Simulation summary

## interstitial Co in amorphous ZrSiO4, charge q = 0, average of all cells
DFT-r2SCAN results
remark: a learned potential made the glass; charge or spin leaves the guest in some cells
Bader charge of Co at the start of migration: 0.54 e
net magnetic moment (spin) before the hop: 1 μ_B
Co nearest-neighbor distance before migration: 1.89 Å
elastic strain energy of the glass network at the start of migration: 1.05 eV

## monoclinic zirconia in P2_1/c, no. 14, yttrium-for-zirconium substitution (Y_Zr), charge +1, spin 1, about C1 symmetry, nucleus: O with 3 Zr at 2.07 to 2.14 Å, 5.01 Å from the atom with the most spin
DFT-HSE06 results
remark: a lower, rearranged state exists
oxygen-17 hyperfine interaction tensor eigenvalue closest to zero: -0.01 MHz
oxygen-17 hyperfine interaction tensor eigenvalue with the middle absolute value: 0.14 MHz
¹⁷O principal hyperfine coupling constant (largest in magnitude): -6.68 MHz
core-polarization contribution to the ¹⁷O isotropic hyperfine coupling constant: 1.87 MHz

## Cl on O's site in amorphous In-Ga-Zn oxide (In:Ga:Zn = 1:4:1), at an O site originally bonded to Ga at 1.83 Å, Ga at 1.87 Å, In at 2.25 Å
HISS results
remark: a learned potential made the glass; not checked against measurements; one site in one model
Fermi level, counted upwards from the conduction band minimum, at which the ion takes two electrons and parts into a neutral O vacancy and a distant ion (charge +1): -0.29 eV

## amorphous gallium zinc oxide with an atomic Ga:Zn ratio of 1:1, O atom (bonded to 2 Ga and 1 Zn; 2.87 Å from the defect) at an O vacancy with one H 3.9 Å away (charge -1; as H on metal; the missing O was bonded to 3 Ga; the metals nearest to the vacant site are Ga at 1.3 Å, Ga at 1.5 Å, Zn at 1.8 Å, Zn at 3.2 Å and Zn at 3.3 Å)
DFT-r2SCAN results
remark: not checked against measurements; a learned potential made the glass; metals trap two of the electrons; without the cell's charged background, about 0.2 eV higher per unit of positive charge; with the core hole its sign may differ
O 1s binding energy shift in the initial-state approximation, relative to the O mean in the pristine film: -0.19 eV
initial-state contribution to the O 1s binding energy shift, referenced to the same atom with no defect present: -0.39 eV

## OH-covered bixbyite Y2O3(111), bridging OH site density 3.1 per nm², reaction O-H* + Ti(NMe2)4 → O-Ti(NMe2)3* + HNMe2 (first ligand exchange), 1.94 nm² slab cell
r²SCAN+rVV10 results
d(H–N) at the TS (bond formed): 1.33 Å
d(Ti–O) at the TS (bond formed): 1.97 Å
d(O–H) at the TS (bond cleaved): 1.17 Å
d(Ti–N) at the TS (bond cleaved): 2.17 Å
lower bound on the TS imaginary frequency: 989 1/cm

## 4H-SiC(0001) with one H on each top Si atom, after adsorbing 6.1 HF per nm², reaction HF(g) → HF(surface, split or whole), lateral cell area of 0.98 nm²
rev-vdW-DF2//r²SCAN+rVV10 results
remark: r2SCAN+rVV10 missed its lab check on metals; a rebuilt layer, which a real surface needn't reach; on the hexagonally stacked one of this polytype's two terraces
integral reaction energy at this coverage, averaged from zero coverage: -0.97 eV
mean ΔE_rxn from 4.1 nm⁻² up to this coverage: -1.02 eV

## H3PO4-mediated Ga–O bond scission in the Ga2O3 model cluster Ga(OH)2(H2O)-OGa(OH)2(H2O) in water, extra explicit waters: 3, etchant: 1 M, path: new group binds to the metal first
r²SCAN-D4/SMD//B3LYP-D4 results
remark: this method missed its lab check; the metal has fewer neighbors than in many solids, so may react far more easily than its film; the metal may hold too few waters; ωB97M-V's barriers on metals are below measured ones; forms with a further bridge, which can be much lower, were left out
Gibbs energy of activation at 25 °C taken as the largest increase from the reactants or any preceding minimum: 24.9 kJ mol⁻¹
base-10 logarithm of the per-bond Eyring rate in s⁻¹ at 25 °C and an etchant concentration of 1 mol L⁻¹: 8.4

## Cr diffusion in Cu (bulk)
DFT-PBEsol results
remark: the same calculation in r2SCAN missed its lab check
energy difference between substitutional Cr and the most stable state of Cr there: 0.00 eV
ΔE(Cr_Cu–V_Cu) vs. the lowest-energy Cr configuration there: 1.27 eV